At the PBEsol level, AcFeO6I (P312) (remark: doubtful) shows an electron effective mass of 1.70 m_e.